First-principles data

We ran PBEsol on r²SCAN+rVV10 geometries on perovskite BaTiO3 with 1 Zn for Ti and 1 O vacancy in 8 formula units (lowest arrangement found, stress-free, space group Cm, pseudocubic axes a ≤ b ≤ c) (remark: not checked against measurements) and found that its ⟨Z*_aa⟩ of Zn is 3.21 e, its avg. Zn Born effective charge (BEC, bb component) is 3.21 e, its average c-axis Born charge of zinc is 1.62 e, its ⟨Z*_aa⟩ of O is -2.99 e, its avg. O Born effective charge (BEC, bb component) is -2.99 e and its average c-axis Born charge of oxygen is -2.75 e.
We ran HSE06-D3(BJ)//r²SCAN+rVV10 on the reaction N-H* + Mn(EtCp)2 → N-Mn(EtCp)* + EtCpH (first ligand exchange) on β-Si3N4(0001) with 6.0 NH2 and 6.0 NH per nm² (1.50 nm² cell) (remark: r2SCAN+rVV10 missed its lab check on barriers; a higher saddle may lie on the way; a spin crossing wasn't calculated; the gas's spin state is unsure) and found that its energy of the transition state above the separated reactants is 0.19 eV.
When N on O's site next to Y on Zr's site in monoclinic ZrO2 (P21/c) (charge -1, spin 1/2, on the O site with 4 Zr at a mean 2.21 Å, about C1 symmetry, nucleus: Y with 6 O at 2.15 to 2.34 Å and 1 N at 2.46 Å, part of the defect, 2.46 Å from the atom with the most spin) is calculated with DD-PBE0 on HSE06 geometries (remark: this charge is never the stable one; the isotropic part lacks core polarization), the A_iso(⁸⁹Y) is -14.7 MHz and the Y-89 axial HFCC b (A∥ = a_iso + 2b) is -5.56 MHz.
We ran LAK with a full core hole on r²SCAN geometries on an O atom (of a hydroxyl; neighbours In at 2.14 Å (which has 5 O), In at 2.17 Å (6 O); H at 0.966 Å; 0.97 Å from the defect) at interstitial H (charge +1; as a hydroxyl; nearest metals In at 2.8 Å, Zn at 2.8 Å, In at 2.9 Å, Ga at 3.4 Å and In at 3.7 Å) in amorphous In-Ga-Zn-O (In:Ga:Zn = 10:1:1) (1 eV broadening, energy scale calibrated to ZnO's measured peak) (remark: such values missed their lab check; a learned potential made the glass; includes a lasting rearrangement of the glass) and found that its O K-edge XANES onset energy at σ = 0.25 Mb is 533.03 eV, its center of gravity of the O K-edge absorption from 528 to 548 eV is 538.99 eV, its O K-edge NEXAFS peak position (1st of 4) is 534.7 eV, its energy of the 2nd of 4 maxima in the oxygen K-edge X-ray absorption spectrum is 536.6 eV, its O K-edge absorption peak energy (3rd of 4 peaks) is 539.1 eV and its energy of the 4th of 4 peaks in the oxygen K-edge X-ray absorption spectrum is 544.2 eV.
We ran ωB97M-V//r²SCAN+rVV10 on the etch reaction ZnF2(s) + N2H4(g) → ZnF2(N2H4)(g) of bulk ZnF2 (P42/mnm) (remark: only r2SCAN+rVV10 has a lab check's verdict) and found that its ΔE_rxn per atom removed (overall reaction) is 1.69 eV.
When diamond:Si (Fd-3m host, 0.781% Si occupancy of the C sites, 1.4×10²¹ dopants per cm³) (periodic array of neutral dopants, at the undoped r2SCAN lattice, no spin-orbit coupling) is calculated with r2SCAN (remark: not checked against measurements), the number of mobile carriers per dopant in the bands of the host is 0.00.
We ran rev-vdW-DF2 on r²SCAN+rVV10 geometries on the reaction Te-O + HF → Te-F + H-O of one molecule with one Te-O bond in amorphous TeO2 (at one 1.89 Å bond picked for a low transition state, with the attacked Te bonded to 4 O, and the leaving O to 2 Te at an angle of 107° to the bond) (remark: not checked against measurements; a learned potential made the glass) and found that its pre-reactive complex energy relative to the separated reactants (free molecule and empty glass) is -0.74 eV.
When sodium replacing hafnium (Na_Hf) in m-HfO2 (charge -3, C1 symmetry) is calculated with PBEsol at r²SCAN's lattice, the average distance between the defect Na atom and 3 neighboring O atoms is 2.222 Å.
When intergranular diffusion of rhenium along the Σ5(310)[001] symmetrical tilt boundary of bcc molybdenum is calculated with r2SCAN (remark: this method missed its lab check), the relative stability of substitutional Re (energy above the lowest-energy Re state there) is 0.00 eV and the E(Re interstitial or interstitialcy) − E(most stable Re state there) is 1.97 eV.
We ran LAK ΔSCF on r²SCAN geometries on the O atom (of those within 4 Å) whose 1s level changes most at an O vacancy (charge +2) in amorphous In-Ga-Zn oxide (In:Ga:Zn = 4:1:1) (remark: not checked against measurements; a learned potential made the glass; some sites include a lasting rearrangement of the glass) and found that its O 1s binding energy shift scatter (1σ, 31 sites) is 0.42 eV.
When a single Sn adatom at a densely packed step edge of W(110) is calculated with transition-state theory on PBEsol with r²SCAN+rVV10's prefactor (remark: the same calculation in r2SCAN+rVV10 missed its lab check on barriers), the jump rate per path parallel to the step at its foot, 25 °C is 520000 s⁻¹, the jump rate per path parallel to the step at its foot, 100 °C is 1.1e+07 s⁻¹, the jump rate per path parallel to the step at its foot, 250 °C is 3.5e+08 s⁻¹ and the jump rate per path parallel to the step at its foot, 400 °C is 2.4e+09 s⁻¹.
When fluorine replacing oxygen (F_O) in hafnon (HfSiO4) (net spin 0 μB at charge +1 and 1 μB at charge 0) is calculated with HISS (remark: one charge is never the lowest (negative U); one vibration describes it poorly; such values missed their lab check), the Huang–Rhys factor S for relaxation in charge state +1 from the geometry of charge state 0 is 55, the effective phonon energy ħΩ in charge state +1, along the +1/0 configuration coordinate is 62 meV, the Huang–Rhys factor S for relaxation in charge state 0 from the geometry of charge state +1 is 25, the effective phonon energy ħΩ in charge state 0, along the +1/0 configuration coordinate is 43 meV and the PL band width W(0 K) for hole capture by the 0 state is 0.68 eV.
When gaseous GeHF3 (name: trifluorogermane) is calculated with binary-encounter-Bethe (BEB) theory on G0W0 levels//ωB97X-D3(BJ) (remark: not checked against measurements), the total electron ionization cross section at 15 eV is 0.0107 Å², the total electron ionization cross section at 20 eV is 0.891 Å², the total electron ionization cross section at 30 eV is 2.94 Å², the total electron ionization cross section at 50 eV is 5.11 Å², the total electron ionization cross section at 70 eV is 6.00 Å² and the total electron ionization cross section at 100 eV is 6.37 Å².
When Sc+V co-substituted HfO2 with the tetragonal P42/nmc structure (cation-site fractions: 6.25% Sc, 6.25% V) (stress-free, one quasi-random Hf28Sc2V2O64 cell) is calculated with LDA (remark: the same calculation in r2SCAN+rVV10 missed its lab check; the tetragonal cell is distorted, and is tetragonal only on average), the relative energy with respect to the ferroelectric Pca2_1 phase is 9.5 meV per formula unit.
We ran HSE06 on r²SCAN geometries on an O atom (bonded to 1 In and 2 Ga; 3.41 Å from the defect) at an O vacancy with one H 3.1 Å away (charge -1; as H on metal; the missing O was bonded to 2 Ga and 1 Zn; the metals nearest to the vacant site are In at 1.8 Å, Zn at 2.1 Å, Ga at 2.7 Å, In at 3.0 Å and Ga at 3.1 Å) in amorphous In-Ga-Zn oxide (In:Ga:Zn = 1:1:2) (remark: such values missed their lab check; a learned potential made the glass; it may ionize in a larger cell; metals trap two of the electrons, and in HSE06 such forms are almost never as stable as charge +1) and found that its ¹⁷O C_Q is -3.52 MHz.
We ran PBEsol on the band of the Ga-O stretch of OH bonded to Ga (one mode per cell) at the reacting site before the step O-SnMe3* + H2O → O-SnMe2(OH)* + CH4 (earlier: SnMe4 binds at O-H and loses Me as CH4) on amorphous InGaZnO4 with 6.9 OH per nm² (1.2 nm² cell) (remark: one small patch, and a learned potential made the glass) and found that its average length of the stretching bonds is 1.834 Å.
When an N atom (in C2H6N; bonded to 2 C, and to 2 Ni of the surface) of the adsorbed product of the step Ti(NMe2)4 → Ti(NMe2)3* + NMe2* on adsorbate-free Ni (111) facet (coverage 1.20 per nm²) is calculated with r²SCAN ΔSCF on r²SCAN+rVV10 geometries (remark: its lab check passed, but had no case like this; the product may have lower forms), the E_B(N 1s) (E_F = 0, calibrated to one experimental line) is 398.09 eV.
We ran r2SCAN on the hydrogen–fluorine complex (H_i–F_O) in wurtzite BeO (charge -2, Cs symmetry, local vibrational mode: the 2nd highest of 3) and found that its mode frequency (harmonic) is 1948 cm-1, its harmonic wavenumber for a supercell of 104 lattice sites with single-k-point sampling is 1923 cm-1 and its harmonic wavenumber with deuterium substituted for the hydrogen atom of the defect is 1409 cm-1.
We ran LDA on r²SCAN+rVV10 geometries on a TiN(001)/P4mm-KNbO3(001)/TiN(001) capacitor under short-circuit boundary conditions (16 cation planes thick, ending in NbO2 below and KO above, rock-salt TiN strained to fit the film, started as one domain, polarized toward the top interface, polarity named as it started) (remark: not checked against measurements; the electrode is strained by up to 6.0%; the film split into two opposed domains, so its polarization and field are only means; carriers spilled into the film in r2SCAN+rVV10, so barriers and fields reflect a pinned band edge, not the interface; rough, as the potential in the film isn't linear) and found that its out-of-plane electric field in the film (negative when opposite to the polarization) is -1.0 MV/cm.
We ran LAK on r²SCAN geometries on a Ga atom (bonded to 4 O; 3.66 Å from the defect) at an O vacancy holding two H (charge 0; as two H on metals; the missing O was bonded to 3 Ga; nearest metals Ga at 1.7 Å, Ga at 2.1 Å, Ga at 2.9 Å, Ga at 3.2 Å and Ga at 3.5 Å) in Ga2O3 in the amorphous state (remark: such values missed their lab check; a learned potential made the glass) and found that its nuclear quadrupole coupling constant C_Q of ⁷¹Ga is -24.1 MHz.
When molybdenum replacing magnesium (Mo_Mg) in ordered Mg0.5Zn0.5O (Pmc2_1, No. 26) (an ordered alloy) is calculated with HSE06 (remark: a less sure level; less sure for a partly filled d or f shell; the host's gap may be too narrow), the charge-state transition level (4+/3+) referenced to the VBM is 0.60 eV, the charge-state transition level (4+/3+) under the CBM is 3.27 eV, the charge-state transition level (3+/2+) referenced to the VBM is 1.23 eV and the charge-state transition level (3+/2+) under the CBM is 2.63 eV.
We ran r2SCAN on an O vacancy with added H near the interface of amorphous Al2O3 on amorphous InGa3Zn2O8 (1.2 Å into the amorphous Al2O3 from interface 1) (remark: one site in one model; one charge is only metastable; the defect moves or rebonds away from this site; the same calculation in HSE06 missed its lab check) and found that its +1/0 trap level above the valence band edge of amorphous InGa3Zn2O8 is 3.74 eV and its +1/-1 trap level above the valence band edge of amorphous InGa3Zn2O8 is 3.16 eV.
We ran HSE06 on Zr on Si's site next to interstitial Na in α-quartz SiO2 (P3221) (charge 0, spin 1/2, about C1 symmetry, nucleus: O with 2 Si at 1.62 Å, 3.03 Å from the atom with the most spin) (remark: this charge is never the stable one) and found that its ¹⁷O A-tensor eigenvalue of smallest magnitude is -18.1 MHz, its intermediate-magnitude principal value of the ¹⁷O hyperfine tensor is -18.2 MHz, its largest-magnitude principal value of the ¹⁷O hyperfine tensor is -20.4 MHz and its core correction A_1c to the ¹⁷O Fermi-contact hyperfine coupling is 0.01 MHz.
We ran PBEsol ΔSCF on r²SCAN+rVV10 geometries on a surface Ni atom (bonded to 4 Si, and to F of the adsorbate; 0.1 Å above the adsorbate-free surface's top heavy atom) beside intact adsorbed SF4 on clean NiSi(010) slab (Miller indices referred to the Pnma cell with b shortest) (coverage 0.89 per nm²) (remark: its lab check passed, but had no case like this; the thin slab distorts; the surface is metastable, as it has a lower form; at best metastable, as a reacted form is lower) and found that its Ni 2p3/2 core-level shift with respect to the substrate line is -0.91 eV.